Simulation summary

PET-OMat-S (machine-learned potential) run on orthorhombic CeRu2CP (Cmcm), +1.5% equibiaxial strain in (001) finished: energy relative to the unstrained cell = 6.535 meV/atom, mean in-plane stress, positive in tension = 4.540 GPa
r²SCAN+SOC run on hexagonal intermetallic SrAgAl (P-62m), at the lattice parameters of SrAgIn finished: density of states within about 0.2 eV of the Fermi level = 0.555 states/eV per atom
SevenNet-l3i5 (machine-learned potential) run on trigonal intermetallic Au7Zn2 (P-31m) finished: lowest optical phonon at the zone centre (negative if imaginary) = 32.79 cm⁻¹
r²SCAN run on trigonal potassium hexafluororhenate(IV) (K2ReF6) (P-3m1) finished: magnetic moment = 0.33 μB/atom